Computed values

compound; theory; activation energy E_a (reference: reactants adsorbed separately) [eV]
C2H2* + O* → CHC* + OH* on Pt(111); RPBE//rev-vdW-DF2; 1.44